| compound | system | method | ⟨d(O–Ge)⟩ (defect O, 2 neighbors, 64-site cell, 1 k-point) [Å] | ⟨d(N–Ge)⟩ (defect N, 3 neighbors, 64-site cell, 1 k-point) [Å] |
|---|---|---|---|---|
| Ge-I | oxygen–nitrogen defect pair (O_i–N_Ge), charge state -1, C1 symmetry, experimental lattice parameters | HSE06 | 1.766 | 1.911 |